Simulation summary

β-Ga<sub>2</sub>O<sub>3</sub>, Ge<sub>Ga</sub>–Zn<sub>Ga</sub> complex, charge +1, spin 1/2, on the Ga site with 4 O at a mean 1.84 Å and the Ga site with 4 O at a mean 1.84 Å, about C1 symmetry, nucleus: Ga with 6 O at 1.93 to 2.07 Å, 2.03 Å from the atom with the most spin
functional: DD-PBE0 on HSE06 geometries
spin-up minus spin-down electron count in the atom's Voronoi cell: -0.005 electrons